compound	space group	functional	result
PbBiOF$_3$	Pmm2, orthorhombic	HSE06 hybrid DFT	calculated energy band gap 3.69 eV
Be	P63/mmc	r2SCAN meta-GGA	net magnetic moment μ 0.00 μB per atom